Relaxed structures from a DFT study of Be on In's site at the perfect screw dislocation in InP (F-43m)

They can include metastable forms and reference structures, such as a clean host or a free molecule. Learned potentials proposed many of the starting structures, and made any amorphous part.

The defect in the dipole's cell (BeIn287P288, net moment 1 μB), relaxed in r2SCAN:
576
Lattice="22.1075 -20.4519 2.0873 21.4886 20.4519 -2.0897 0 0 16.707" pbc="T T T"
In 31.322 10.632 -1.021
P 14.395 9.727 -0.798
P 28.902 9.82 -0.788
In 14.389 7.17 -0.704
P 26.492 6.432 -0.596
P 21.648 9.807 -0.572
In 16.803 10.595 -0.64
In 24.057 10.678 -0.613
P 16.802 13.151 -0.612
In 26.463 14.105 -0.641
P 19.25 6.377 -0.542
In 21.657 7.25 -0.521
P 24.051 13.236 -0.544
In 19.206 14.025 -0.516
In 19.28 3.825 -0.378
P 19.184 16.579 -0.356
In 21.582 17.463 -0.331
In 17.104 0.406 -0.04
In 42.361 0.418 0.025
In 24.221 0.455 -0.021
P 21.492 20.008 -0.029
In 6.021 0.497 0.106
P 26.761 -3.786 0.417
In 14.7 -3.076 0.414
P 5.916 3.037 0.415
In 37.4 3.741 0.444
In 29.178 -2.914 0.523
P 34.999 2.815 0.627
P 12.348 -4.051 0.738
In 8.325 3.852 0.679
In 12.285 -6.57 0.819
P 8.328 6.42 0.783
P 31.623 -7.2 0.862
In 32.551 7.2 0.925
P 10.746 9.785 1.017
P 32.548 9.766 1.03
In 10.745 7.218 1.131
P 9.838 -7.259 1.183
In 34.014 -6.334 1.228
In 13.167 10.603 1.244
P 33.956 -3.732 1.327
P 30.129 6.416 1.275
In 27.694 10.692 1.323
P 13.23 2.891 1.38
In 30.117 3.864 1.387
P 15.614 6.34 1.42
P 27.697 13.257 1.411
P 11.152 -0.615 1.521
In 18.024 7.205 1.53
In 25.277 7.283 1.496
P 18.018 9.762 1.463
P 25.277 9.84 1.464
In 20.426 10.634 1.518
In 15.578 14.009 1.458
P 4.945 -3.787 1.639
In 36.406 -3.017 1.628
In 7.343 -2.878 1.562
In 15.627 3.781 1.585
P 22.871 6.408 1.575
P 20.417 13.19 1.57
In 22.823 14.064 1.563
P 20.494 2.966 1.741
P 27.713 3.034 1.652
In 22.892 3.852 1.734
P 22.791 16.617 1.738
P 36.208 -0.475 1.981
In 13.46 0.382 2.005
P 18.207 -0.467 2.115
P 25.434 -0.395 2.108
In 20.6 0.422 2.067
In 38.656 0.383 2.089
In 2.382 0.456 2.079
In 27.825 0.505 2.091
P 7.239 -0.357 2.171
P 20.803 -17.485 2.402
In 23.204 -16.598 2.411
P 23.119 -3.825 2.398
In 18.284 -3.017 2.388
P 15.885 -3.897 2.527
In 25.523 -2.937 2.462
P 38.639 2.924 2.5
In 4.716 3.879 2.521
P 23.18 -14.042 2.564
In 18.322 -13.263 2.606
In 25.587 -13.171 2.645
In 20.734 -9.822 2.615
P 20.732 -7.262 2.561
In 23.14 -6.381 2.572
P 15.911 -14.146 2.708
P 18.324 -10.702 2.667
P 25.588 -10.609 2.672
P 28.002 -7.168 2.724
In 15.891 -6.454 2.666
P 30.433 -3.731 2.724
In 11.038 -3.023 2.697
In 27.995 -9.729 2.815
P 9.553 3.125 2.839
In 33.713 3.659 2.842
In 13.481 -9.871 2.885
P 13.487 -7.314 2.921
In 30.419 -6.31 2.91
P 33.749 6.253 2.948
In 9.486 0.589 3.088
In 31.329 10.657 3.152
P 35.277 -7.289 3.285
In 8.627 -6.337 3.315
P 11.982 6.35 3.27
P 31.328 2.746 3.364
In 11.988 3.777 3.393
In 28.907 7.275 3.377
P 14.379 9.768 3.376
P 28.908 9.835 3.387
P 8.664 -3.762 3.513
In 32.779 -2.908 3.508
In 14.391 7.203 3.473
In 16.796 10.609 3.535
In 26.46 14.094 3.529
P 19.24 6.358 3.636
P 26.49 6.444 3.58
P 21.644 9.796 3.606
In 24.052 10.669 3.564
P 16.788 13.168 3.56
P 24.049 13.226 3.631
P 37.673 -3.888 3.679
P 16.852 2.919 3.722
In 26.498 3.892 3.732
In 21.647 7.238 3.657
In 19.197 14.035 3.661
In 3.704 -2.951 3.773
In 40.073 -3.015 3.826
P 24.105 3.004 3.839
In 19.26 3.801 3.802
P 19.168 16.59 3.822
In 21.569 17.473 3.85
Be 31.096 0.713 4.044
P 39.986 -0.467 4.1
In 16.899 0.382 4.14
In 24.195 0.458 4.148
P 3.536 -0.417 4.158
P 21.817 -0.443 4.165
P 29.197 -0.262 4.168
In 35.158 0.397 4.22
In 42.38 0.42 4.156
In 5.908 0.456 4.246
P 21.462 20.019 4.153
P 14.46 -0.489 4.251
P 24.424 -17.45 4.479
In 19.562 -16.651 4.512
P 19.499 -3.877 4.484
In 21.897 -2.989 4.464
In 19.514 -6.433 4.645
P 26.774 -3.75 4.597
In 14.634 -3.035 4.588
P 5.942 3.019 4.594
In 37.419 3.779 4.641
P 19.549 -14.091 4.676
P 26.801 -14.017 4.738
In 21.957 -13.209 4.657
P 21.957 -10.648 4.705
In 24.368 -9.768 4.747
P 17.11 -7.315 4.737
P 24.371 -7.205 4.678
In 29.173 -2.817 4.707
P 32.779 -0.474 4.733
In 14.677 -13.328 4.833
In 17.103 -9.875 4.769
In 26.782 -6.317 4.78
In 29.208 -13.164 4.925
P 14.698 -10.764 4.925
P 29.208 -10.607 4.919
P 12.194 -3.783 4.887
P 35.021 2.901 4.861
In 8.325 3.966 4.901
P 31.631 -7.236 5.035
In 12.229 -6.378 4.987
P 8.314 6.499 4.973
In 32.54 7.185 5.075
In 31.628 -9.797 5.151
P 10.749 9.797 5.196
P 32.543 9.754 5.192
In 10.752 7.233 5.306
P 9.832 -7.226 5.362
In 34.071 -6.517 5.374
P 34.125 -3.987 5.429
P 30.133 6.354 5.41
In 30.139 3.776 5.471
In 13.167 10.61 5.452
In 27.682 10.692 5.493
P 13.213 2.828 5.592
P 15.606 6.318 5.589
P 18.014 9.758 5.632
P 25.27 9.834 5.642
P 27.678 13.248 5.591
In 7.365 -2.925 5.713
In 18.015 7.197 5.704
In 25.272 7.277 5.674
In 20.424 10.633 5.692
P 20.42 13.192 5.74
In 15.579 13.998 5.651
In 22.828 14.069 5.736
P 4.953 -3.804 5.809
In 36.491 -3.064 5.792
P 27.709 3.034 5.82
In 15.613 3.752 5.771
P 22.866 6.406 5.753
P 20.493 2.965 5.916
In 22.891 3.852 5.911
P 22.804 16.626 5.905
In 9.461 0.552 6.041
P 36.525 -0.525 6.141
P 18.2 -0.48 6.212
In 20.585 0.418 6.205
In 38.869 0.401 6.248
In 27.793 0.497 6.159
P 7.122 -0.417 6.298
P 25.406 -0.401 6.257
In 2.368 0.456 6.29
In 13.358 0.344 6.437
In 18.268 -3.025 6.545
P 20.798 -17.488 6.57
In 23.199 -16.605 6.579
P 23.115 -3.827 6.582
In 25.516 -2.939 6.642
P 23.179 -14.049 6.736
P 20.731 -7.26 6.743
In 23.139 -6.383 6.75
P 15.872 -3.913 6.658
P 38.677 2.927 6.671
In 4.712 3.877 6.671
In 18.328 -13.249 6.782
In 25.586 -13.174 6.82
P 25.581 -10.617 6.846
In 20.736 -9.817 6.793
In 15.886 -6.469 6.822
P 15.92 -14.117 6.901
P 18.326 -10.691 6.851
P 27.987 -7.2 6.895
P 30.414 -3.796 6.865
In 13.473 -9.88 7.016
In 27.993 -9.76 6.985
P 13.474 -7.319 7.014
P 32.922 -0.608 6.98
P 9.541 2.987 6.969
In 33.725 3.781 7.039
In 30.402 -6.356 7.073
In 11.043 -3.131 7.128
P 33.762 6.347 7.134
In 31.32 10.63 7.322
In 32.844 -3.128 7.429
P 11.967 6.343 7.443
P 35.269 -7.283 7.525
In 8.606 -6.358 7.505
In 11.939 3.776 7.545
In 28.904 7.259 7.508
P 14.393 9.729 7.547
P 28.9 9.818 7.543
P 11.153 -0.614 7.612
P 31.325 2.982 7.588
In 14.389 7.172 7.647
P 8.614 -3.798 7.727
In 16.801 10.595 7.713
In 24.055 10.68 7.741
P 16.799 13.151 7.74
In 26.461 14.107 7.71
P 19.249 6.377 7.813
P 26.491 6.427 7.752
In 21.655 7.25 7.836
P 21.645 9.807 7.784
P 24.048 13.238 7.811
In 19.204 14.025 7.837
P 37.671 -3.901 7.896
In 3.719 -2.937 7.941
P 16.884 2.935 7.904
In 26.509 3.874 7.918
In 40.068 -3.021 8.02
P 24.106 3.003 8.016
In 19.28 3.824 7.978
P 19.184 16.579 7.998
In 21.583 17.464 8.023
In 35.143 0.354 8.126
P 39.988 -0.477 8.343
P 3.62 -0.398 8.334
P 21.775 -0.434 8.338
P 28.901 -0.419 8.308
In 17.105 0.406 8.313
In 24.169 0.457 8.307
P 21.491 20.01 8.32
P 14.773 -0.534 8.402
In 42.372 0.419 8.365
In 6.021 0.497 8.459
In 31.241 0.556 8.541
In 21.879 -2.981 8.636
P 24.415 -17.447 8.655
In 19.585 -16.635 8.69
P 19.477 -3.864 8.657
P 19.557 -14.083 8.85
In 21.963 -13.21 8.831
In 19.506 -6.421 8.821
P 26.748 -3.803 8.771
In 14.7 -3.076 8.766
P 5.915 3.037 8.769
In 37.407 3.749 8.798
P 26.802 -14.017 8.915
P 21.956 -10.654 8.88
In 17.102 -9.852 8.948
In 24.364 -9.782 8.925
P 17.097 -7.292 8.917
P 24.357 -7.226 8.855
In 29.16 -2.925 8.876
In 14.69 -13.262 9.016
In 26.766 -6.356 8.956
P 35.005 2.83 8.985
In 8.324 3.849 9.033
In 29.204 -13.145 9.135
P 14.685 -10.698 9.103
P 29.21 -10.59 9.108
P 12.348 -4.051 9.089
P 8.326 6.417 9.137
P 31.63 -7.218 9.213
In 12.284 -6.571 9.169
In 31.637 -9.786 9.334
In 32.552 7.231 9.271
P 10.746 9.779 9.373
P 32.551 9.792 9.38
P 9.837 -7.26 9.531
In 10.743 7.214 9.486
In 34.033 -6.382 9.57
P 34.013 -3.795 9.647
P 30.115 6.492 9.599
In 13.17 10.589 9.599
P 13.231 2.891 9.735
In 30.123 3.96 9.665
In 27.696 10.691 9.662
P 15.613 6.343 9.774
In 25.283 7.282 9.845
P 18.015 9.764 9.818
P 25.28 9.84 9.814
P 27.698 13.256 9.758
In 15.577 14.003 9.814
In 7.342 -2.878 9.915
P 11.154 -0.614 9.875
In 15.627 3.783 9.94
P 22.875 6.407 9.929
In 18.023 7.206 9.885
In 20.424 10.635 9.874
P 20.413 13.192 9.926
In 22.821 14.065 9.919
P 4.943 -3.786 9.993
In 36.444 -3.03 9.971
P 27.742 3.016 9.994
P 20.497 2.967 10.097
In 22.896 3.851 10.092
P 22.787 16.618 10.095
P 36.279 -0.483 10.292
P 25.339 -0.415 10.439
In 13.463 0.382 10.359
In 20.6 0.424 10.428
In 38.71 0.388 10.42
In 2.382 0.455 10.433
In 27.712 0.456 10.369
P 18.207 -0.465 10.472
P 7.237 -0.357 10.525
P 23.1 -3.836 10.749
In 18.285 -3.014 10.742
P 20.806 -17.485 10.752
In 23.206 -16.599 10.763
In 25.502 -2.952 10.808
P 38.652 2.925 10.848
P 23.179 -14.044 10.916
P 20.725 -7.266 10.913
In 23.131 -6.39 10.923
P 15.885 -3.893 10.881
In 4.716 3.877 10.875
In 18.326 -13.261 10.956
In 25.586 -13.176 10.997
P 18.324 -10.7 11.02
P 25.585 -10.615 11.025
In 20.733 -9.824 10.967
In 15.894 -6.448 11.019
In 11.039 -3.022 11.049
P 15.916 -14.137 11.062
P 28 -7.182 11.076
P 30.459 -3.761 11.06
In 13.486 -9.857 11.237
In 27.993 -9.74 11.168
P 9.552 3.124 11.193
In 33.785 3.776 11.181
P 13.489 -7.302 11.274
In 30.42 -6.332 11.259
P 33.784 6.344 11.302
In 9.485 0.588 11.442
In 31.295 0.587 11.451
In 31.332 10.672 11.506
P 35.281 -7.308 11.645
P 11.981 6.35 11.626
In 8.628 -6.337 11.664
P 31.352 3.121 11.727
In 11.987 3.777 11.748
In 28.9 7.306 11.725
P 14.377 9.768 11.739
P 28.907 9.86 11.738
In 32.854 -3.037 11.815
In 14.39 7.203 11.83
P 8.665 -3.761 11.865
P 26.497 6.44 11.929
In 16.793 10.611 11.891
In 24.057 10.668 11.917
P 16.783 13.17 11.921
In 26.464 14.087 11.882
P 37.678 -3.894 12.04
P 19.243 6.359 11.99
In 21.651 7.238 12.01
P 21.646 9.796 11.959
P 24.05 13.225 11.984
In 19.192 14.037 12.018
In 3.702 -2.953 12.13
P 16.855 2.922 12.077
In 26.52 3.883 12.063
In 40.076 -3.015 12.182
P 24.121 3.006 12.194
In 19.263 3.802 12.158
P 19.159 16.593 12.185
In 21.563 17.474 12.208
P 29.061 -0.344 12.441
P 39.996 -0.466 12.456
P 3.531 -0.418 12.514
P 21.82 -0.439 12.53
In 16.906 0.385 12.499
In 35.296 0.384 12.535
In 42.388 0.421 12.511
In 24.198 0.462 12.521
P 21.455 20.02 12.516
P 14.465 -0.485 12.607
In 5.905 0.455 12.601
P 24.423 -17.451 12.833
P 19.501 -3.87 12.839
In 21.9 -2.986 12.82
In 19.572 -16.647 12.863
P 26.748 -3.78 12.939
In 14.638 -3.031 12.943
P 32.997 -0.645 12.913
P 5.941 3.018 12.949
P 19.552 -14.089 13.028
In 21.959 -13.21 13.011
P 24.359 -7.216 13.03
In 19.521 -6.424 12.999
In 29.149 -2.871 13.017
In 37.434 3.781 12.992
P 26.799 -14.02 13.092
P 21.954 -10.651 13.057
In 17.12 -9.856 13.123
In 24.364 -9.776 13.1
P 17.117 -7.3 13.091
In 26.769 -6.339 13.13
In 14.713 -13.28 13.187
P 12.197 -3.776 13.241
P 35.039 2.887 13.184
In 29.207 -13.168 13.28
P 14.715 -10.726 13.28
P 29.205 -10.612 13.274
In 12.233 -6.37 13.34
In 8.324 3.965 13.255
P 8.313 6.499 13.329
P 31.63 -7.245 13.392
In 32.551 7.22 13.436
In 31.625 -9.804 13.507
P 32.55 9.784 13.549
P 10.746 9.798 13.554
P 9.834 -7.214 13.716
In 34.079 -6.559 13.748
In 10.751 7.234 13.661
P 34.135 -4.043 13.812
P 30.126 6.448 13.782
In 13.166 10.607 13.82
P 13.212 2.829 13.946
In 30.118 3.893 13.86
P 15.606 6.319 13.945
In 27.687 10.688 13.858
P 27.681 13.245 13.948
In 25.28 7.275 14.025
P 18.015 9.758 13.986
P 25.274 9.832 13.995
In 20.425 10.633 14.044
In 15.572 14 14.014
In 7.366 -2.927 14.066
In 15.612 3.753 14.125
P 22.873 6.406 14.107
In 18.016 7.197 14.057
P 20.421 13.192 14.093
In 22.83 14.069 14.089
P 4.954 -3.808 14.162
In 36.486 -3.072 14.15
P 27.725 3.045 14.171
P 20.5 2.966 14.27
In 22.9 3.852 14.263
P 22.805 16.625 14.259
In 9.46 0.551 14.395
P 36.558 -0.533 14.525
In 27.846 0.509 14.511
P 18.212 -0.475 14.572
P 25.446 -0.391 14.621
In 20.6 0.42 14.574
In 38.891 0.397 14.616
In 2.364 0.455 14.648
P 7.12 -0.419 14.652
In 13.357 0.345 14.791
P 20.801 -17.487 14.925
In 23.201 -16.604 14.934
P 23.123 -3.821 14.937
In 18.274 -3.02 14.902
P 15.877 -3.906 15.013
In 25.528 -2.934 14.992
P 38.683 2.925 15.026
In 4.711 3.878 15.026
P 23.18 -14.048 15.091
In 18.338 -13.245 15.137
In 20.741 -9.813 15.148
P 20.736 -7.255 15.097
In 23.144 -6.378 15.104
In 25.587 -13.174 15.176
P 18.333 -10.686 15.205
P 25.58 -10.616 15.201
P 27.986 -7.199 15.246
In 15.893 -6.46 15.178
P 30.404 -3.786 15.204
P 32.966 -0.609 15.18
P 15.931 -14.113 15.252
In 27.993 -9.758 15.34
P 9.541 2.987 15.323
In 13.483 -9.862 15.372
P 13.479 -7.304 15.37
In 30.399 -6.346 15.422
In 33.772 3.793 15.369
In 11.043 -3.13 15.483
P 33.774 6.356 15.481
In 32.833 -3.104 15.768
P 11.967 6.343 15.797
P 35.264 -7.287 15.911
In 8.607 -6.357 15.862
P 31.345 3.085 15.935
In 11.938 3.777 15.898
In 28.908 7.262 15.91
P 11.152 -0.614 15.965
P 8.614 -3.798 16.081
P 37.653 -3.898 16.268
In 3.72 -2.939 16.294
P 16.885 2.935 16.257
In 26.505 3.88 16.261
In 40.052 -3.019 16.383
P 24.11 3 16.371
In 35.108 0.337 16.483
In 31.278 0.629 16.603
P 39.975 -0.476 16.727
P 3.62 -0.4 16.689
P 21.813 -0.427 16.702
P 28.964 -0.387 16.708
P 14.772 -0.534 16.756
P 24.415 -17.447 17.012
In 19.588 -16.632 17.045
P 19.487 -3.859 17.013
In 21.891 -2.976 16.994
P 19.56 -14.08 17.207
In 21.966 -13.206 17.187
P 21.96 -10.649 17.236
P 24.364 -7.217 17.21
In 19.512 -6.416 17.176
P 26.803 -14.015 17.27
In 17.108 -9.847 17.302
In 24.368 -9.775 17.279
P 17.103 -7.287 17.271
In 26.773 -6.342 17.307
In 14.702 -13.255 17.366
In 29.205 -13.14 17.49
P 14.691 -10.692 17.457
P 29.211 -10.584 17.463
In 31.636 -9.772 17.689
